First-principles data

formula  space group  theory  magnetization M [μ_B/atom]
cubic Li2MgGe  Fm-3m  r²SCAN  0.0